Calculated properties

When BaCo₄P₈Sr (space group P4/mmm, #123) ((001)-plane biaxial strain: +3%, cell clamped out of plane) is calculated with optB86b-vdW, the DOS near E_F (about ±0.4 eV) is 0.598 states/eV per atom and the average in-plane stress (tensile positive) is 6.605 GPa.
We ran SevenNet-0 (machine-learned potential) on CInMoTi (space group P6₃mc, #186) and found that its Voigt–Reuss–Hill shear modulus is 59.68 GPa, its E_Hill is 158.9 GPa, its elastic stiffness c11 is 239.8 GPa, its elastic stiffness c12 is 114.2 GPa, its elastic stiffness c13 is 115.7 GPa and its elastic stiffness c33 is 241.1 GPa.
When Ba₂GeO₄ (space group P2₁/c, #14) is calculated with r²SCAN, the mean atomic volume is 17.0 Å³ per atom.
We ran MACE-MPA-0 (machine-learned potential) on Co₃FeNi₃ (space group P6₃/m, #176) (-3.6% isotropic strain within the (0001) plane) and found that its strain energy per atom is 43.43 meV/atom and its average in-plane stress (tensile positive) is -19.28 GPa.
We ran r²SCAN0 on Ag₂BeGeO₄ (space group I4̄, #82) and found that its calculated minimum vertical band gap is 3.588 eV.
When Mg2KAlTe4 (space group I-42m) is calculated with evGW0@PBEsol, the calculated E_g is 3.06 eV.
When AlGa5N5As (space group P3m1) (at 12 GPa) is calculated with MS-PBEl, the DOS near E_F (about ±0.4 eV) is 0.113 states/eV per atom.
We ran vdW-DF-C09 on CdN₂Sn (space group I4̄2d, #122) and found that its formation enthalpy is -0.05 eV atom⁻¹.
When GeMn₂ (space group P6₃/mmc, #194) is calculated with mBEEF, the DOS near E_F (about ±0.2 eV) is 0.521 states/eV per atom, the spin polarisation of the electronic states near the Fermi level is -25.62 % and the max. atomic spin moment m_s is 3.363 μ_B.
When MnSe₅Ta (space group P2₁/m, #11) is calculated with r²SCAN+rVV10 (remark: not the ground state), the DOS near E_F (about ±0.4 eV) is 0.262 states/eV per atom, the spin polarisation of the electronic states near the Fermi level is 63.26 % and the max. atomic spin moment m_s is 3.788 μ_B.
When C₅Ge₆Si₅ (space group Cm, #8) is calculated with SevenNet-0 (machine-learned potential), the formation enthalpy is 0.38 eV atom⁻¹.
We ran r²SCAN on Ge₄NiTi (space group F222, #22) and found that its a-axis lattice constant is 5.301 Å, its b lattice parameter is 8.377 Å, its c lattice constant is 8.493 Å, its ρ is 6.993 g/cm³ and its mean distance to the closest neighbouring atom is 2.554 Å.
When C₂H₆Hg (space group P2₁/c, #14) (P = 0.5 GPa) is calculated with r²SCAN+D3(BJ) (remark: doubtful), the CBM effective mass is 1.22 m_0.
When Fe₂MgPd₉ (space group I4/mmm, #139) (ordered I4/mmm structure with 67% unlike-atom pairs) is calculated with EAM (force field), the speed of sound (shear waves, polycrystal) is 2.131 km s⁻¹ and the Debye temperature derived from elastic moduli is 292.6 K.
When Ag₉Cu (space group P4/m, #83) is calculated with GGA-PBEsol, the formation enthalpy is 0.03 eV atom⁻¹.
We ran r²SCAN on S₃TeZn₄ (space group R3m, #160) and found that its mean atomic volume is 21.7 Å³ per atom.
We ran HSE on BOs₆Si₂ (space group P6̄2m, #189) (lattice fixed to that of Fe₆BSi₂) and found that its calculated E_g is 0.00 eV.
We ran r²SCAN+D3(BJ) on 2H delafossite AlCuO₂ ([112̄0] axis strained uniaxially by +1.6%) and found that its CBM effective mass is 0.71 m_0.
We ran vdW-DF on Ag2MgS2 (space group P21/c) and found that its formation enthalpy is -0.63 eV atom⁻¹.
We ran r²SCAN on HfRuSi (space group P6̄2m, #189) and found that its mean atomic volume is 15.5 Å³ per atom.
We ran vdW-DF2 on BaLaFeSnO6 (space group Pc) (spins ferromagnetic) and found that its net spin moment is 0.50 μB/atom.
When ClCr₂IS₂ (space group Pmm2, #25) is calculated with SCAN+rVV10, the net spin moment is 1.00 μB/atom.
We ran PET-OMat-S (machine-learned potential) on Ba₂O₆TiW (space group Fm3̄m, #225) and found that its incompressibility is 157 GPa.
When NS₃Sn (space group R3̄, #148) ([112̄0] axis strained uniaxially by -3.6%) is calculated with r²SCAN+rVV10, the DOS near E_F (about ±0.2 eV) is 0.215 states/eV per atom, the strain energy per atom is 1.787 meV/atom and the uniaxial stress σ (positive in tension) is -0.901 GPa.